| formula | theory | remark | result |
|---|---|---|---|
| a single Co adatom on Al(111) with Ti in a quarter of its top layer | transition-state theory on r2SCAN+rVV10 | not checked against measurements; the adatom is metastable, as it's lower once it enters or rearranges the surface; functionals disagree on its spin; the added element's arrangement is assumed | adatom hop rate per path along the easy diffusion direction at 25 °C 2e+08 s⁻¹; adatom hop rate per path along the easy diffusion direction at 100 °C 1.3e+09 s⁻¹; adatom hop rate per path along the easy diffusion direction at 250 °C 1.1e+10 s⁻¹; adatom hop rate per path along the easy diffusion direction at 400 °C 3.5e+10 s⁻¹ |
| individual N atom on an uncovered TaC(100) substrate | transition-state theory on RPBE with r2SCAN+rVV10's prefactor | the same calculation in r2SCAN+rVV10 missed its lab check on barriers | adatom hop rate per path along the easy diffusion direction at 25 °C 3.4e-11 s⁻¹; adatom hop rate per path along the easy diffusion direction at 100 °C 1.9e-06 s⁻¹; adatom hop rate per path along the easy diffusion direction at 250 °C 0.49 s⁻¹; adatom hop rate per path along the easy diffusion direction at 400 °C 510 s⁻¹ |
| individual Al atom on an uncovered GaAs(110) substrate | transition-state theory on r2SCAN+rVV10 | this method missed its lab check on barriers | adatom hop rate per path along the easy diffusion direction at 25 °C 7.6e+08 s⁻¹; adatom hop rate per path along the easy diffusion direction at 100 °C 4.1e+09 s⁻¹; adatom hop rate per path along the easy diffusion direction at 250 °C 2.8e+10 s⁻¹; adatom hop rate per path along the easy diffusion direction at 400 °C 8.1e+10 s⁻¹ |
| a single Mo adatom on W(100) | transition-state theory on PBEsol with r2SCAN+rVV10's prefactor | the same calculation in r2SCAN+rVV10 missed its lab check on barriers | adatom hop rate per path along the easy diffusion direction at 25 °C 1.6e-18 s⁻¹; adatom hop rate per path along the easy diffusion direction at 100 °C 2.1e-12 s⁻¹; adatom hop rate per path along the easy diffusion direction at 250 °C 2e-05 s⁻¹; adatom hop rate per path along the easy diffusion direction at 400 °C 0.15 s⁻¹ |
| single Na adatom on one-layer WSe2 | transition-state theory on PBEsol with r2SCAN+rVV10's prefactor | the same calculation in r2SCAN+rVV10 missed its lab check on barriers; only a scale, as the barrier is under 3 kT | adatom hop rate per path along the easy diffusion direction at 25 °C 2.9e+11 s⁻¹; adatom hop rate per path along the easy diffusion direction at 100 °C 4.4e+11 s⁻¹; adatom hop rate per path along the easy diffusion direction at 250 °C 7.4e+11 s⁻¹; adatom hop rate per path along the easy diffusion direction at 400 °C 9.8e+11 s⁻¹ |
| a single Mn adatom on Au(111) under 3% of biaxial tension | transition-state theory on r2SCAN+rVV10 | not checked against measurements; only a scale, as the barrier is under 3 kT | adatom hop rate per path along the easy diffusion direction at 100 °C 2.4e+11 s⁻¹; adatom hop rate per path along the easy diffusion direction at 250 °C 5e+11 s⁻¹; adatom hop rate per path along the easy diffusion direction at 400 °C 7.5e+11 s⁻¹ |
| Ir/Ni(111) (single adatom, 1.5% biaxial compression) | transition-state theory on RPBE | not checked against measurements; the prefactor is assumed, and may be tenfold off; only a scale, as the barrier is under 3 kT | adatom hop rate per path along the easy diffusion direction at 25 °C 1.7e+12 s⁻¹; adatom hop rate per path along the easy diffusion direction at 100 °C 2.7e+12 s⁻¹; adatom hop rate per path along the easy diffusion direction at 250 °C 5.1e+12 s⁻¹; adatom hop rate per path along the easy diffusion direction at 400 °C 7.8e+12 s⁻¹ |
| Co/1T-ZrS2 monolayer (single adatom) | transition-state theory on HSE06//r2SCAN+rVV10 with r2SCAN+rVV10's prefactor | the same calculation in r2SCAN+rVV10 missed its lab check on barriers; the program warned about an electronic state; may depend on the cell and k-mesh; assumes that the spin changes freely along the path | adatom hop rate per path along the easy diffusion direction at 25 °C 7500 s⁻¹; adatom hop rate per path along the easy diffusion direction at 100 °C 450000 s⁻¹; adatom hop rate per path along the easy diffusion direction at 250 °C 4.8e+07 s⁻¹; adatom hop rate per path along the easy diffusion direction at 400 °C 6.4e+08 s⁻¹ |
| individual hydrogen atom on otherwise adsorbate-free NiSi(010) (Pnma indexing, smallest lattice constant b) | transition-state theory on r2SCAN+rVV10 | this method missed its lab check on barriers; probably depends on the cell's size; the thin slab distorts; the surface is metastable, as it has a lower form | adatom hop rate per path along the easy diffusion direction at 25 °C 35 s⁻¹; adatom hop rate per path along the easy diffusion direction at 100 °C 7300 s⁻¹; adatom hop rate per path along the easy diffusion direction at 250 °C 3.3e+06 s⁻¹; adatom hop rate per path along the easy diffusion direction at 400 °C 9.9e+07 s⁻¹ |
| Bi_1 on Rh(111) | transition-state theory on RPBE with PBEsol's prefactor | the same calculation in r2SCAN+rVV10 missed its lab check on barriers | adatom hop rate per path along the easy diffusion direction at 25 °C 2.8e+09 s⁻¹; adatom hop rate per path along the easy diffusion direction at 100 °C 9.7e+09 s⁻¹; adatom hop rate per path along the easy diffusion direction at 250 °C 4e+10 s⁻¹ |
| a single Os adatom on monolayer MoSe2 | transition-state theory on r2SCAN+rVV10 | this method missed its lab check on barriers; the adatom is metastable, as it's lower once it enters or rearranges the surface; assumes that the spin changes freely along the path | adatom hop rate per path along the easy diffusion direction at 25 °C 2.4e-08 s⁻¹; adatom hop rate per path along the easy diffusion direction at 100 °C 0.00038 s⁻¹; adatom hop rate per path along the easy diffusion direction at 250 °C 23 s⁻¹; adatom hop rate per path along the easy diffusion direction at 400 °C 10000 s⁻¹ |
| single Ge atom on pristine α-Al2O3(0001) | transition-state theory on PBEsol with r2SCAN+rVV10's prefactor | the same calculation in r2SCAN+rVV10 missed its lab check on barriers | adatom hop rate per path along the easy diffusion direction at 25 °C 840000 s⁻¹; adatom hop rate per path along the easy diffusion direction at 100 °C 1.6e+07 s⁻¹; adatom hop rate per path along the easy diffusion direction at 250 °C 4.7e+08 s⁻¹; adatom hop rate per path along the easy diffusion direction at 400 °C 3.1e+09 s⁻¹ |